Simulation summary

- NO on hydroxylated monoclinic ZrO2(-111) with 4.5 bridging OH per nm², associative (non-dissociative) adsorption at 0.75 nm⁻²: r²SCAN+rVV10 shortest bond from adsorbate N to surface Zr 2.52 Å, largest change in N-O bond length on adsorption -0.002 Å